Simulation summary

- one Cs atom on free-standing pristine monolayer 1T-PtS2, where it lands: r2SCAN+rVV10 Bader charge of Cs 0.89 e, shortest Cs-S distance 3.43 Å